According to r2SCAN, Ra3MgTaNbO9 (P3m1) has an effective mass of holes in the a–b plane of 2.5 m_e and a m_h* along c of 2.8 m_e.
At the r2SCAN+rVV10 level, C14H14BrN (P-1, #2) shows a hole effective mass along [1−10] of 1.4 m_e and a hole mass m_h at 6 degrees from [110] of 30 m_e.
According to r2SCAN+rVV10, C11H13BrO2Se (Cc, #9) has a hole effective mass at 14° from the a* axis of 3.3 m_e, a m_h* (∥ b) of 11 m_e and a hole effective mass m_h* at 14° from [001] of 14 m_e.
According to r2SCAN, NaBaVO4 (Cmcm) has a hole mass along the a-axis of 1.7 m_e, a m_h* (∥ b) of 2.9 m_e and a m_h* along c of 4.0 m_e.
At the r2SCAN+rVV10 level, KLiSr2Cl6 (R3, #146) shows an effective mass of holes in the a–b plane of 18 m_e and a m_h* along c of 9.3 m_e.
At the r2SCAN+rVV10 level, Sb2S3 (C2/m, #12) shows a m* of holes at 18° from the normal to (001) of 1.1 m_e, a m_h* (∥ b) of 1.5 m_e and a hole band mass in a direction inclined at 18° to [100] of 5.4 m_e.
At the r2SCAN+rVV10 level, RbInNpCl6 (P42nm) shows an effective mass of holes in the a–b plane of 5.7 m_e and a m_h* along c of 1.8 m_e.
According to r2SCAN+rVV10, RbSb3Se5 (P21/c, #14) has a hole band mass in a direction inclined at 11° to [100] of 0.68 m_e, a m_h* (∥ b) of 1.6 m_e and a m* of holes at 11° from the normal to (001) of 2.4 m_e.
According to r2SCAN+U, Ba4CaMn2MoO12 (R3m, #160) has an effective mass of holes in the a–b plane of 4.4 m_e.
According to r2SCAN, PbMnPuO6 (P-31c) has an effective mass of holes in the a–b plane of 12 m_e and a m_h* along c of 11 m_e.
According to r2SCAN+rVV10, Rb2AuBr7 (I4/mmm, #139) has an effective mass of holes in the a–b plane of 1.6 m_e and a m_h* along c of 0.22 m_e.
At the r2SCAN level, CsSb(AsO4)2 (P-3, #147) shows an effective mass of holes in the a–b plane of 9.3 m_e and a m_h* along c of 2.5 m_e.
According to r2SCAN+U, norrishite (KLiMn2Si4O12) has a hole mass along the a-axis of 36 m_e.
At the r2SCAN+rVV10 level, (H5O2)(BF4) (P21/c) shows a m_h* along c of 11 m_e and a m_h* (∥ b) of 12 m_e.
At the r2SCAN level, CuV2O6 (P-1, #2) shows a m_h* (9° from b) of 2.4 m_e, a m* of holes at 21° from the normal to (001) of 9.5 m_e and a hole effective mass at 22° from the a* axis of 17 m_e.
At the r2SCAN+U level, Ni3Mn2Nb(PO4)6 (P1, #1) shows a hole mass m_h at 7 degrees from [01−1] of 2.7 m_e, a hole band mass in a direction inclined at 8° to [100] of 3.6 m_e and a m* of holes at 27° from the normal to (001) of 6.0 m_e.